Computed values

At the HSE06 hybrid DFT level, θ-Al2O3 (C2/m) (at 6 GPa) shows a calculated bandgap energy of 6.84 eV. When Al2O3 (θ, C2/m) at ambient pressure is measured, the band gap is 7.4 eV.
At the r2SCAN meta-GGA level, B11 TiAg (P4/nmm) (+1.6% uniaxial deformation along [110]) (remark: without LO-TO splitting) shows an ω_max(Γ) of 300 cm^-1.
At the SCAN level, Hf4Si3Ge (Pm) (remark: doubtful: it includes the strain energy of another functional's geometry) shows an excess enthalpy over a mechanical mixture of Pnma HfSi and Pnma HfGe of 5.688 meV per atom.
At the DFT (PBEsol) level, Hf2GeN4 (I-42d) (+1.2% uniaxial deformation along [001]) shows a volume per atom of 12.7 Å³/atom.
At the HSE06 hybrid DFT level, Ag3Tl3TeSe5 (Cm) (remark: doubtful: it includes the strain energy of another functional's geometry) shows an excess enthalpy over a mechanical mixture of R-3m AgTlSe2 and R-3m AgTlTe2 of 4.052 meV per atom.
According to rVV10, TiMoS2Te2 (P3m1) ([11-20]–[0001] shear strain: +4.5%) has a DOS within ~0.2 eV of EF of 0.386 states/eV per atom, an energy relative to the unstrained structure of 1.013 meV per atom and a stress in shear of 0.258 GPa.
According to WC, Ni2CuAl intermetallic (Pmmm) has a volume per atom of 11.2 Å³/atom.
According to BEEF-vdW, Ba2GaO3Cl (P4/nmm) has a ΔEf of -2.50 eV atom⁻¹.
At the DFT (PBEsol) level, IrPt2Sn intermetallic (P4/mmm) shows a Debye temperature (elastic) of 311.0 K.
According to SevenNet-0 (machine-learned potential), the magnesium scandium molybdenum oxide MgScMoO4 (Imma) (remark: doubtful: it relaxed to a cell whose proportions differ from the given one's by over 8%) has a volume per atom of 12.4 Å³/atom.
At the DFT (PBEsol) level, FePdPt2 intermetallic (P4/mmm) (+1.5% uniaxial deformation along [110]) shows a lowest optical phonon frequency at Γ (imaginary shown as negative) of 107.2 cm^-1.
At the r2SCAN+SOC level, the magnesium titanium nitride MgTi3N (Pm-3m) shows a DOS within ~0.2 eV of EF of 0.603 states/eV per atom.